With DD-PBE0 on HSE06 geometries, we obtain for a Te_O center in monoclinic ZrO2 (charge -1, spin 1/2, on the O site with 3 Zr at a mean 2.09 Å, about C1 symmetry, nucleus: Zr with 7 O at 2.04 to 2.30 Å, 3.07 Å from the atom with the most spin) (remark: hardly checked against measurements for such a metal; the orbital term is left out, and may be large; the isotropic part lacks core polarization) a b(⁹¹Zr) (axial hf coupling, A∥ = a + 2b) of -6.44 MHz.